Simulation summary

Within optB88-vdW, CdPSeS2 (C2/m, #12) is found to have a volume of 24 Å³/atom.
Within r²SCAN+D3(BJ)+SOC, TiAlTa2C4 (titanium aluminum tantalum carbide) (P2/m, #10) is found to have a volume of 10 Å³/atom.
Sn2Ge3S2Se3 (R3m) (at 2 GPa) was studied in r2SCAN, where its volume equals 23 Å³/atom.
Within PBEsol, Cd3Hg2S4Te (Imm2) is found to have a volume of 27 Å³/atom.
Cd2SiO4 (I-42m) was studied in PBEsol, where its volume equals 15 Å³/atom.
Within MACE-MPA-0 (machine-learned potential), As2Te2Se (Immm, #71) is found to have a volume of 27 Å³/atom.
Within r2SCAN, Ca2PdAu intermetallic (Amm2, #38) is found to have a volume of 24 Å³/atom.
Mg2Sc2Si2O (I4/mmm, #139) was studied in SevenNet-l3i5 (machine-learned potential), where its volume equals 18 Å³/atom.
ZnSiN2 (R-3m, #166) (-0.5% uniaxial strain along [11-20]) was studied in PET-OMat-S+D3(BJ) (machine-learned potential), where its volume equals 9 Å³/atom.
La2GaCoO6 (lanthanum gallium cobalt oxide) (R-3, #148) was studied in PET-OMat-S (machine-learned potential), where its volume equals 12 Å³/atom.
VNbAs2P2 (Cm, #8) was studied in PBEsol, where its volume equals 16 Å³/atom.
Within BEEF-vdW, CaYRu2Si2 (calcium yttrium ruthenium silicide) (P4mm, #99) is found to have a volume of 20 Å³/atom.